{"formula": "Y₂Au₃Zn", "sg": "Fmmm", "xc": "DFT-r2SCAN", "cell volume per atom [Å3/atom]": 21.1}
{"formula": "Mn₂PuSe₄", "sg": "Cmcm", "xc": "DFT-r2SCAN", "cell volume per atom [Å3/atom]": 22.4}
{"formula": "BaMgAs2", "sg": "I4/mmm", "xc": "r2SCAN+rVV10", "cell volume per atom [Å3/atom]": 26.6}
{"formula": "YScZn2Sn2", "sg": "P63/mmc", "xc": "DFT-r2SCAN", "cell volume per atom [Å3/atom]": 21.8}
{"formula": "Mg2HfTiN4", "sg": "P2/m", "xc": "DFT-r2SCAN", "cell volume per atom [Å3/atom]": 10.5}
{"formula": "Y₃Ir₂PtIn₃", "sg": "P-62m", "xc": "DFT-r2SCAN", "cell volume per atom [Å3/atom]": 21.4}
{"formula": "Co₂RuZnC", "sg": "P4/mmm", "xc": "DFT-r2SCAN", "cell volume per atom [Å3/atom]": 11.2}
{"formula": "TaPt9Zn2", "sg": "P4/mmm", "xc": "DFT-r2SCAN", "cell volume per atom [Å3/atom]": 15.0}
{"formula": "CaBi₃", "sg": "Cmcm", "xc": "r2SCAN+rVV10", "cell volume per atom [Å3/atom]": 31.4}
{"formula": "La5Ir3", "sg": "P4/ncc", "xc": "DFT-r2SCAN", "cell volume per atom [Å3/atom]": 27.1}
{"formula": "Sc₃Ni₆Al₂", "sg": "Im-3m", "xc": "DFT-r2SCAN", "cell volume per atom [Å3/atom]": 14.2}
{"formula": "BaCm₂O₄", "sg": "Pnma", "xc": "DFT-r2SCAN", "cell volume per atom [Å3/atom]": 16.8}
{"formula": "K₂InAs₂", "sg": "C2/m", "xc": "r2SCAN+rVV10", "cell volume per atom [Å3/atom]": 29.5}
{"formula": "Ba₃Lu₂TcO₉", "sg": "P-3m1", "xc": "DFT-r2SCAN", "cell volume per atom [Å3/atom]": 14.8}
{"formula": "VCuZn", "sg": "I4mm", "xc": "DFT-r2SCAN", "cell volume per atom [Å3/atom]": 13.1}
{"formula": "Tl2Sr3Br8", "sg": "C2/m", "xc": "r2SCAN+rVV10", "cell volume per atom [Å3/atom]": 39.9}
{"formula": "MnFe₅Ge₃", "sg": "P-31m", "xc": "DFT-r2SCAN", "cell volume per atom [Å3/atom]": 12.6}
{"formula": "ScZrCS", "sg": "P6₃mc", "xc": "DFT-r2SCAN", "cell volume per atom [Å3/atom]": 15.4}
{"formula": "Cu₄Te₅O₁₂Cl₄", "sg": "P4/n", "xc": "DFT-r2SCAN", "cell volume per atom [Å3/atom]": 16.6}
{"formula": "Na2LiBiMg2O6", "sg": "C2/m", "xc": "DFT-r2SCAN", "cell volume per atom [Å3/atom]": 11.1}
{"formula": "MgAu2In", "sg": "Pmmn", "xc": "DFT-r2SCAN", "cell volume per atom [Å3/atom]": 18.6}
{"formula": "PdPt6Sb2", "sg": "Immm", "xc": "DFT-r2SCAN", "cell volume per atom [Å3/atom]": 17.4}
{"formula": "TlVTeO6", "sg": "P312", "xc": "DFT-r2SCAN", "cell volume per atom [Å3/atom]": 15.5}
{"formula": "ZnFeI₄", "sg": "I-4", "xc": "r2SCAN+U+rVV10", "cell volume per atom [Å3/atom]": 36.8}